With r2SCAN meta-GGA, we obtain for the strontium nickel copper silicide SrNiCuSi in P6̄m2 a colour CIELAB (L*) of 75, a colour CIELAB (a*) of 5, a colour CIELAB (b*) of 0.00 and a colour CIELAB (C*) of 5.
Calculations on the Sr-Pd-Au compound Sr₂Pd₃Au₄ in Fmmm with r2SCAN meta-GGA (remark: elastically unstable) yield an elastic constant (C11) of 130 GPa, an elastic constant (C12) of 61.3 GPa, an elastic constant (C13) of 52.1 GPa, an elastic constant (C22) of 129 GPa, an elastic constant (C23) of 63.8 GPa and an elastic constant (C33) of 171 GPa.
Calculations on C₁₆H₁₇ClN₂O₄ in P1̄ with r2SCAN+rVV10 yield an energy above hull of 238 meV/atom, a cohesive energy of 4.88 eV/atom and a density of 1.49 g/cm³.
With r2SCAN+U, we obtain for the rubidium nickel scandium fluoride RbNiScF₆ in Imma a nearest neighbours (Ni–F) of 1.96 Å, a nearest neighbours (Sc–F) of 2.00 Å and a nearest neighbours (Rb–F) of 2.81 Å.